We ran r²SCAN ΔSCF on r²SCAN+rVV10 geometries on a Zn atom (bonded to 2 C, and to O of the surface) of intact adsorbed ZnMe2 on amorphous InGaZnO4 with 6.9 OH per nm² (coverage 0.86 per nm²) (remark: not checked against measurements; one small patch, and a learned potential made the glass; the surface is metastable, as it has a lower form) and found that its core-level Zn 2p3/2 binding-energy shift (relative to Zn bonded to 2 C in gaseous ZnMe2) is -2.18 eV, its initial-state part of the Zn 2p3/2 shift (relative to Zn bonded to 2 C in gaseous ZnMe2) is -0.92 eV and its final-state (screening) part of the Zn 2p3/2 shift (relative to Zn bonded to 2 C in gaseous ZnMe2) is -1.26 eV. We ran PBEsol ΔSCF on r²SCAN+rVV10 geometries on a Zn atom (in HOZn; bonded to O, and to 2 O of the surface) of the adsorbed product of the step O-ZnEt* + H2O → O-Zn(OH)* + C2H6 (earlier: ZnEt2 binds at O-H and loses Et as C2H6) on hydroxylated wz-ZnO(0001) (5.6 μ-OH nm⁻²) (coverage 0.92 per nm²) (remark: its lab check passed, but had no case like this; the slab has an unscreened polarization field; the slab's own field lowers the top's lines by roughly 0.2 eV against the substrate's; the product may have lower forms) and found that its Zn 2p3/2 binding energy shift relative to the substrate peak is 0.89 eV.